Simulation summary

Crystal & System & Theory & Remark & Result \\
\hline
the reaction HCOOH* → COOH* + H* on Ru(10-15) precovered with 2.4 Me-amd per nm² & 1.69 nm² cell, Me-amd: N,N'-dimethylacetamidinate & harmonic transition-state theory on RPBE//rev-vdW-DF2 & any barrier to entering the layer is left out; no saddle, as the path falls straight to the products & log10(s$_{r}$) at 300 °C, with s$_{r}$ the reactive sticking coefficient without blocking by the layer -8.5 \\
the reaction CH3CH2OH* → CH3CHOH* + H* on Rh(111) precovered with 1.9 acac per nm² & 1.57 nm² cell, acac: acetylacetonate & harmonic transition-state theory on rev-vdW-DF2 & this method missed its lab check on clean surfaces' barriers; any barrier to entering the layer is left out & log10(s$_{r}$) at 300 °C, with s$_{r}$ the reactive sticking coefficient without blocking by the layer -3.0 \\
reaction HCOOH* → HCO* + OH* on Mo(110) precovered with 1.1 PhMe per nm² & 1.75 nm² cell & harmonic transition-state theory on r2SCAN+rVV10//rev-vdW-DF2 & the same calculation in rev-vdW-DF2 missed its lab check on clean surfaces' barriers; any barrier to entering the layer is left out & log10(s$_{r}$) at 300 °C, with s$_{r}$ the reactive sticking coefficient without blocking by the layer 0.0 \\
SiHCl$_{3}$(a) → SiHCl$_{2}$(a) + Cl(a) on Si-terminated t-MoSi$_{2}$(112) predosed to a coverage of 6.5 Br atoms/nm² & 1.24 nm² cell & harmonic transition-state theory on optB88-vdW//rev-vdW-DF2 & the same calculation in rev-vdW-DF2 missed its lab check on clean surfaces' barriers; the layer has a lower arrangement that the search missed; the barrier may be too high, as the path starts above the reactants' lowest state; the surface itself rearranges; counts from the reactant's rearranged layer; the top may be too high, as its layer is in a higher form than the reactant's & log10(s$_{r}$) at 300 °C, with s$_{r}$ the reactive sticking coefficient without blocking by the layer -21.2 \\
surface reaction AlI$_{3}$* → AlI$_{2}$* + I* over NiAl(110) (Al/Ni termination) at a Me-amd coverage of 3.0 per nm² & 1.64 nm² cell, Me-amd: N,N'-dimethylacetamidinate & harmonic transition-state theory on rev-vdW-DF2 & this method missed its lab check on clean surfaces' barriers; any barrier to entering the layer is left out; no saddle, as the path falls straight to the products; may be too fast, as any rise to the separated fragments isn't counted & log10(s$_{r}$) at 300 °C, with s$_{r}$ the reactive sticking coefficient without blocking by the layer -2.4 \\
the reaction AlH(CH3)2* → AlH(CH3)* + CH3* on Al/Ir-terminated IrAl(110) precovered with 15.6 Ir per nm² & 1.02 nm² cell & harmonic transition-state theory on RPBE//rev-vdW-DF2 & further bonds break past the saddle & log10 of the reaction probability per incident gas molecule at 300 °C 0.0 \\
reaction Ir(C2H4)2(Cp)* → Ir(C2H4)(Cp)* + C2H4* on Ir(211) precovered with 5.5 H per nm² & 1.82 nm² cell & harmonic transition-state theory on r2SCAN+rVV10//rev-vdW-DF2 & the same calculation in rev-vdW-DF2 missed its lab check on clean surfaces' barriers; may be too fast, as any rise to the separated fragments isn't counted & log10(s$_{r}$) at 300 °C, with s$_{r}$ the reactive sticking coefficient without blocking by the layer 0.0 \\
cyclo[CH$_{2}$CHCHCH$_{2}$CHCHCHCH]* → cyclo[CCH$_{2}$CHCHCHCHCH$_{2}$CH]* + H* on Al/Cu-terminated θ-CuAl$_{2}$(101) & - & harmonic transition-state theory on rev-vdW-DF2 & this method missed its lab check on barriers & log10 of the reaction probability per incident gas molecule at 300 °C -4.8 \\
the reaction Si2H6* → SiH3SiH2* + H* on Ru/Si-terminated CsCl-type RuSi(110) precovered with 6.2 CO per nm² & 0.97 nm² cell & harmonic transition-state theory on rev-vdW-DF2 & this method missed its lab check on clean surfaces' barriers; the saddle has no imaginary mode on a rigid slab; any barrier to entering the layer is left out & log10(s$_{r}$) at 300 °C, with s$_{r}$ the reactive sticking coefficient without blocking by the layer -0.3 \\
reaction Ni(tmeda)Cl2* → NiCl2* + tmeda* on Ni/Si-terminated NiSi(111) precovered with 7.8 Ni per nm² & 1.54 nm² cell, tmeda: tetramethylethylenediamine & harmonic transition-state theory on RPBE//rev-vdW-DF2 & the path may rise further; only an estimate, as no saddle converged; may be too fast, as any rise to the separated fragments isn't counted; may be bound too weakly, as this method favours another spin & log10 of the reaction probability per incident gas molecule at 300 °C -1.4 \\
SiH$_{4}$* → SiH$_{3}$* + H* step on Si-terminated CoSi$_{2}$(111) at a CH$_{2}$CHCH$_{2}$ precoverage of 6.3 nm⁻² & 1.12 nm² cell & harmonic transition-state theory on r2SCAN+rVV10//rev-vdW-DF2 & the same calculation in rev-vdW-DF2 missed its lab check on clean surfaces' barriers; the barrier may be too high, as the path starts above the reactants' lowest state; the surface itself rearranges; the layer rearranges into a higher form than its reference, and a lower one may exist; the search may have missed a lower arrangement of the layer; the barrier may be too low, as DFT didn't follow the whole path & log10(s$_{r}$) at 300 °C, with s$_{r}$ the reactive sticking coefficient without blocking by the layer -21.4 \\
reaction Si3H8* → SiH3SiH2* + SiH3* on Ni-terminated δ-Ni2Si(100) (axes b < a < c) precovered with 5.7 Cl per nm² & 1.05 nm² cell & harmonic transition-state theory on RPBE//rev-vdW-DF2 & only an estimate, as no saddle converged & log10(s$_{r}$) at 300 °C, with s$_{r}$ the reactive sticking coefficient without blocking by the layer -13.9 \\